DFT results

At the MS-PBEl level, TaNi₄Cu (F4̄3m, #216) shows a density of states within about 0.4 eV of the Fermi level of 0.698 states/eV per atom.